Computed values

Compound, Symmetry, System, Functional, Average nearest-neighbor distance ⟨dNN⟩ [Å], Average distance from the Ti site to its 6 nearest neighbors [Å]
TiGeO4, Pmmm, in the unit cell of SnGeO4, GGA-PBE, 1.995, 2.020